First-principles data

* 4H-SiC, nearest-neighbor F_C–Fᵢ pair, at the k site of C, total magnetic moment 0 μ_B for q = +2 and 1 μ_B for q = +1: HISS (remark: such values missed their lab check) vertical emission energy for radiative capture of an electron by the defect in charge state +2 0.71 eV, vertical absorption energy for exciting an electron from the defect at charge +1 to the conduction band 1.06 eV, vertical luminescence energy for valence-band hole capture, initial defect charge +1 2.63 eV, E_opt (vertical), hole photoionization to the valence band from charge +2 2.97 eV
* α-Al2O3 (R-3c), Zr on Al's site, net spin 1 μB at charge 0 and 2 μB at charge -1: HISS (remark: such values missed their lab check) vertical emission energy for radiative capture of an electron by the defect in charge state 0 0.18 eV, vertical absorption energy for exciting an electron from the defect at charge -1 to the conduction band 2.55 eV, vertical luminescence energy for valence-band hole capture, initial defect charge -1 6.90 eV, E_opt (vertical), hole photoionization to the valence band from charge 0 9.27 eV
* diamond cubic Si (Fd-3m), nearest-neighbor Bi_Si–Nᵢ pair, total spin moment of 1 μB in the +1 charge state and 0 μB in the 0 charge state: HISS (remark: such values missed their lab check) vertical emission energy for radiative capture of an electron by the defect in charge state +1 0.33 eV, vertical absorption energy for exciting an electron from the defect at charge 0 to the conduction band 1.26 eV, vertical luminescence energy for valence-band hole capture, initial defect charge 0 0.16 eV, E_opt (vertical), hole photoionization to the valence band from charge +1 1.09 eV
* monoclinic HfO2 (P21/c), In on Hf's site next to Nb on Hf's site, net spin 0 μB at charge 0 and 1 μB at charge -1: r2SCAN (remark: such energies were too low in their lab check) vertical emission energy for radiative capture of an electron by the defect in charge state 0 0.38 eV, vertical absorption energy for exciting an electron from the defect at charge -1 to the conduction band 2.05 eV